First-principles data

[optB88-vdW] Pb5Se3SnTe3 (Cm), point defect Sn_Te× (site 1 of 3), vs. pure elements, 36 atoms/cell (remark: doubtful: it includes the strain energy of another functional's geometry): energy of formation = 2.0 eV
[r2SCAN] Fe2Pd5Pt5 (C2/m), point defect V_Pd× (next to 2 Fe, 4 Pd and 6 Pt), vs. pure elements, 36 atoms/cell: energy of formation = 1.2 eV
[SCAN+rVV10] ordered Ba0.5Sr0.5Mg2 (F-43m), point defect V_Mg×, vs. pure elements, 24 atoms/cell (remark: doubtful: it includes the strain energy of another functional's geometry): energy of formation = 1.0 eV
[PET-OMat-S (machine-learned potential)] GaRh6V (P4/mmm), point defect Vac_Rh× (next to 8 Rh and 4 V), vs. pure elements, 32 atoms/cell: energy of formation = 2.0 eV
[MACE-MPA-0 (machine-learned potential)] Al6IrNiRu4 (P4mm), point defect Ru_Al× (site 2 of 6), vs. pure elements, 48 atoms/cell: energy of formation = 3.3 eV
[r2SCAN] HfIrRhSc (F-43m), point defect Ir_Hf×, vs. pure elements, 32 atoms/cell: energy of formation = 1.9 eV
[AM05] NbO8ScSi2 (I-4), point defect V_Nb×, vs. pure elements, 48 atoms/cell (remark: doubtful: it includes the strain energy of another functional's geometry): energy of formation = 16.6 eV
[PBEsol] Mo7W5 (P2/m), point defect V_W× (site 4 of 4), Mo-rich environment, 24 atoms per supercell: energy of formation = 3.3 eV
[LDA] BiN2SnTi4 (P-6m2), point defect V_Bi×, vs. pure elements, 32 atoms/cell (remark: doubtful: it includes the strain energy of another functional's geometry): energy of formation = 1.1 eV
[r2SCAN] Ge3Ir4La2Zn (P-4m2), point defect H_i×, vs. pure elements, 30 atoms/cell: energy of formation = 0.1 eV
[LDA] Ru2CuAl3 (P4/mmm), neutral Al-on-Cu antisite, 24-atom cell, from the pure elements (remark: doubtful: it includes the strain energy of another functional's geometry): energy of formation = 0.3 eV
[PBEsol] ordered YIn1.5Al1.5N4 (P-4), point defect O_i×, vs. pure elements, 32 atoms/cell: energy of formation = -0.4 eV
[HSE06] AgAuCl4, point defect Cl_Au× in a sheet, vs. pure elements, 36 atoms/cell: energy of formation = 3.1 eV
[PET-OMAD-S (machine-learned potential)] BaIrPdIn2 (P4/nmm), neutral In-on-Ir antisite, 30-atom cell, from the pure elements: energy of formation = -0.2 eV
[LDA] GaBNP (Pmc21), neutral P vacancy, 32-atom cell, from the pure elements (remark: doubtful: it includes the strain energy of another functional's geometry): energy of formation = 3.2 eV
[PBEsol] MgTiZr2 (P4/mmm), point defect Zr_Ti×, vs. pure elements, 36 atoms/cell: energy of formation = 0.2 eV
[rVV10] ordered TiPtS1.5Se2.5 (Pm), point defect V_S× (site 2 of 3), vs. pure elements, 24 atoms/cell: energy of formation = 1.9 eV
[optPBE-vdW] In5Sb3SnTe (P1), point defect V_Sb× (site 1 of 3), vs. pure elements, 30 atoms/cell (remark: doubtful: it includes the strain energy of another functional's geometry): energy of formation = 1.3 eV
[MACE-MPA-0 (machine-learned potential)] ordered ZnIn0.5Al1.5O4 (R-3m), point defect Zn_Al×, vs. pure elements, 28 atoms/cell: energy of formation = 5.4 eV
[MACE-MPA-0 (machine-learned potential)] AsGa6N5 (Cm), point defect O_i×, vs. pure elements, 24 atoms/cell: energy of formation = -1.1 eV
[r²SCAN+D4] AlIn5NP5 (Cm), point defect V_In× (site 1 of 5), vs. pure elements, 24 atoms/cell: energy of formation = 4.5 eV
[HSE06+D3(BJ)] ordered Hf0.5Zr0.5S1.5Te0.5 (P-3m1), point defect V_S× (site 2 of 3), vs. pure elements, 36 atoms/cell (remark: doubtful: it includes the strain energy of another functional's geometry): energy of formation = 4.9 eV
[r²SCAN+D3(BJ)-ATM] Bi2Sb4Se4Te5 (P1), point defect V_Sb× (site 2 of 4), vs. pure elements, 30 atoms/cell (remark: doubtful: it includes the strain energy of another functional's geometry): energy of formation = 1.5 eV
[PBEsol] CaCs2Se2 (C2/c), point defect O_i×, vs. pure elements, 30 atoms/cell: energy of formation = -1.5 eV
[HSE06] HfMoSi4 (P4/mmm), neutral Mo vacancy, 24-atom cell, from the pure elements (remark: doubtful: it includes the strain energy of another functional's geometry): energy of formation = 4.7 eV
[r2SCAN] Al5Fe (I4/mcm), point defect V_Fe×, Al-rich environment, 24 atoms per supercell: energy of formation = 1.0 eV
[MACE-MPA-0 (machine-learned potential)] Au5Cu (P-62m), point defect V_Cu×, Cu-rich environment, 36 atoms per supercell: energy of formation = 0.5 eV
[HSE06] AgAu5Ga (P4/mmm), point defect V_Au× (12-fold site), vs. pure elements, 28 atoms/cell (remark: doubtful: it includes the strain energy of another functional's geometry): energy of formation = 0.7 eV
[PBEsol] Ir2Mg3RhSn3 (P-62m), point defect V_Ir×, vs. pure elements, 27 atoms/cell: energy of formation = 1.3 eV
[PET-MAD-S 1.6 (machine-learned potential)] Ba2CuPoO6 (Fm-3m), neutral Po vacancy, 40-atom cell, from the pure elements: energy of formation = 7.2 eV
[r2SCAN] SiTe4Tl2Zn (I-42m), point defect V_Te×, vs. pure elements, 32 atoms/cell: energy of formation = 1.9 eV
[SevenNet-0 (machine-learned potential)] AuNb6Ni (Pm-3), point defect Ni_Nb×, vs. pure elements, 32 atoms/cell: energy of formation = 0.2 eV